Simulation summary

## Mg2Sn3O8 in P63mc
r2SCAN results
modulus of rigidity: 63 GPa
modulus of elasticity in tension: 163 GPa

## Ti4C3As2 in R-3m
r2SCAN results
E_form: -0.84 eV atom⁻¹

## Ba3AlHO4 in I4/mcm
r2SCAN+rVV10 results
E_form: -2.75 eV atom⁻¹

## Rb22Zn5As10O in P-1
r2SCAN+rVV10 results
theoretical density: 3.35 g/cm³
signed distance to the hull of all other phases (positive above): 25 meV per atom
cohesive energy: 2.16 eV atom⁻¹

## RbHf2S4 in P21/m, (201)-oriented surface
r2SCAN results
work function: 3.28 eV

## Ag5Ga in P-62m
r2SCAN results
magnetic moment: 0.00 μB/atom

## β-SrCN2
r2SCAN+rVV10, from the elastic constants results
longitudinal sound velocity vl (polycrystalline average): 5.00 km/s
polycrystalline shear wave velocity vs: 1.79 km/s
Debye temperature θD calculated from elastic constants: 176 K

## ZnH(OH) in Cmc21
r2SCAN+rVV10 results
E_form: -0.73 eV atom⁻¹